With r²SCAN, we obtain for K$_{2}$As$_{2}$SnS$_{6}$ (space group P$\bar{3}$, no. 147) an electron band mass of 0.57 m₀.
Calculations on the (111) surface plane of Ir$_{2}$P (space group Fm$\bar{3}$m, no. 225) (16.1 Å slab) with r2SCAN+rVV10 (remark: doubtful: it includes the strain energy of another functional's geometry) yield an E$_{surf}$ of 2.4 J/m2.
Calculations on a 2D sheet of 3R-WS$_{2}$ (space group R3m, no. 160) (3 monolayers) with PBE+D3(BJ) yield a mean nearest-neighbour (NN) spacing of 2.409 angstrom, a distance between the outermost atomic planes of 15.27 angstrom and a mean spacing of neighbouring layers of 6.059 angstrom.
With GGA-PBE, we obtain for the (100) surface plane of MnP-type PtSi (5.6 Å slab) a density of states within about 0.2 eV of the Fermi energy of 0.559 states/eV per atom.
Calculations on the (100) surface plane of In$_{2}$AuNi$_{3}$ (space group I4mm, no. 107) (3.9 Å slab) with GGA-PBEsol yield a mean nearest-neighbour (NN) spacing of 2.448 angstrom, a film thickness measured between the outermost atomic centers of 2.301 angstrom and a shortest interatomic distance d$_{min}$ of 2.295 angstrom.
Calculations on the neutral hydrogen self-interstitial in NaH$_{6}$TeO$_{6}$F (space group R3, no. 146) (30 atoms/cell) with GGA-PBE yield a maximum host-atom displacement Δr$_{max}$ of 0.715 angstrom.
Calculations on the (010) surface of LiBi2 (space group Cmcm) (22.9 Å film) with GGA-PBEsol yield a mean nearest-neighbour (NN) spacing of 3.143 angstrom, a film thickness measured between the outermost atomic centers of 21.16 angstrom and a shortest interatomic distance d$_{min}$ of 3.055 angstrom.
With vdW-DF-C09, we obtain for a 2D sheet of MgGaAlS$_{4}$ (space group R3m, no. 160) (thickness 1 layer) (remark: doubtful: it includes the strain energy of another functional's geometry) a formation energy per atom of -1.0 eV per atom.
Calculations on the (110) surface of Nb2CrFe (space group P4/mmm) (6.5 Å film) with MACE-MPA-0 (machine-learned potential) yield an E$_{surf}$ of 2.1 J/m2.
Calculations on a neutral germanium vacancy defect (4-fold site) in γ-Ge$_{3}$N$_{4}$ (space group Fd$\bar{3}$m, no. 227) (28-atom supercell, N-rich conditions) with GGA-PBE (remark: doubtful: it includes the strain energy of another functional's geometry) yield an energy of formation of 8.2 eV.
Calculations on Al4AsP3O16 (space group I-4) with MACE-MPA-0 (machine-learned potential) yield an average volume per atom of 17 Å3/atom.
Calculations on a neutral oxygen vacancy defect in Föppl-structure LiO (32-atom supercell, Li-rich conditions) with GGA-PBEsol yield an energy of formation of -2.1 eV.
Calculations on a 2D sheet of BiSbSeTe$_{2}$ (space group R3m, no. 160) (3 monolayers) with HSE06@PBE yield a theoretical min. direct gap of 0.501 eV.
With PET-OMAD-S (machine-learned potential), we obtain for the (110) surface of Zn2GeO4 (space group I-42d) (7.6 Å film) an E$_{surf}$ of 0.9 J/m2.
Calculations on the (11$\bar{2}$0) surface plane of Zn$_{2}$CdSeTe$_{2}$ (space group P3m1, no. 156) (8.5 Å slab) with GGA-PBEsol yield a mean nearest-neighbour (NN) spacing of 2.532 angstrom, a film thickness measured between the outermost atomic centers of 7.432 angstrom and a shortest interatomic distance d$_{min}$ of 2.382 angstrom.
With GGA-PBE, we obtain for PbSn$_{3}$S$_{4}$ (space group Pm$\bar{3}$m, no. 221) a theoretical bandgap energy of 0.0 eV.